Computed values

Within HSE, L12 MnNi3 (-2% uniaxial deformation along [110]) is found to have an average DOS within approximately ±0.2 eV of the Fermi level of 0.311 states/eV per atom, a spin polarization P close to the Fermi level of -24.19 %, a maximum spin magnetic moment on a single atom of 3.930 Bohr magnetons, a strain-induced change in total energy of 2.950 meV atom⁻¹ and a uniaxial stress (tension positive) of -4.551 GPa. In the lab, unstrained MnNi3 (Pm-3m) shows an ordered moment of 3.18 μB (for Mn, ordered alloy, average Mn moment). Within r2SCAN+rVV10, NbAl3 [Pm-3m] is found to have an average DOS within approximately ±0.2 eV of the Fermi level of 0.499 states/eV per atom, a mean Fermi speed of 5.595 10⁵ m/s, an orientationally averaged unscreened plasma frequency of 5.742 eV and a product of resistivity and electron mean free path, averaged over directions of 9.876 10⁻¹⁶ Ω m². Within HSE, VPbO2 [R-3m, no. 166] (-2% uniaxial deformation along [11-20]) (remark: doubtful: the cells may be in different spin or electronic states, so their differences needn't come from the stated change) is found to have an average DOS within approximately ±0.2 eV of the Fermi level of 0.098 states/eV per atom, a spin polarization P close to the Fermi level of 21.45 %, a strain-induced change in total energy of -10.67 meV atom⁻¹ and a uniaxial stress (tension positive) of 0.939 GPa. MgYIr2Ga2 [P-3m1] (-2% biaxial strain in the (0001) plane) was studied in GGA-PBEsol, where its average DOS within approximately ±0.2 eV of the Fermi level equals 0.304 states/eV per atom, its strain-induced change in total energy equals 12.93 meV atom⁻¹ and its average in-plane stress (tensile positive) equals -6.288 GPa. AuCu4Sn [F-43m] was studied in HSEsol, where its average DOS within approximately ±0.2 eV of the Fermi level equals 0.303 states/eV per atom. Within GGA-PBEsol, Sc2Pd4ZnGa [P4/mmm, no. 123] is found to have an average DOS within approximately ±0.2 eV of the Fermi level of 0.545 states/eV per atom, a VRH shear modulus G of 31.50 GPa, a VRH-averaged elastic modulus E of 88.05 GPa, a second-order elastic constant C11 of 205.4 GPa, a second-order elastic constant C12 of 86.95 GPa and a second-order elastic constant C13 of 137.4 GPa. Ti4VC4 [I4/m, no. 87] was studied in GGA-PBEsol, where its average DOS within approximately ±0.2 eV of the Fermi level equals 0.533 states/eV per atom, its VRH shear modulus G equals 157.1 GPa, its VRH-averaged elastic modulus E equals 381.9 GPa, its second-order elastic constant C11 equals 454.4 GPa, its second-order elastic constant C12 equals 94.89 GPa and its second-order elastic constant C13 equals 109.5 GPa. Within LDA (VWN), Zr2Nb4C3 [P-3m1, no. 164] is found to have an average DOS within approximately ±0.2 eV of the Fermi level of 0.839 states/eV per atom.